First-principles data

r2SCAN run on Nb2V3Ga in P63/mmc finished: interband part of Im ε(ω) at a photon energy of 3 eV = 19, interband part of Im ε(ω) at a photon energy of 5 eV = 12
r2SCAN run on YTi2Si4 in Immm finished: interband part of Im ε(ω) at a photon energy of 0.5 eV = 51, interband part of Im ε(ω) at a photon energy of 0.75 eV = 42, interband part of Im ε(ω) at a photon energy of 1 eV = 37, interband part of Im ε(ω) at a photon energy of 1.25 eV = 36, interband part of Im ε(ω) at a photon energy of 1.5 eV = 27, interband part of Im ε(ω) at a photon energy of 2 eV = 18